Calculated properties

intermetallic CoRuNi in P3m1
functional: MACE-MPA-0 (machine-learned potential)
shear modulus (Hill average): 124.5 GPa
Young's modulus (Hill average): 315.9 GPa
elastic constant C11: 435.1 GPa
elastic constant C12: 163.2 GPa
elastic constant C13: 117.4 GPa
elastic constant C33: 394.6 GPa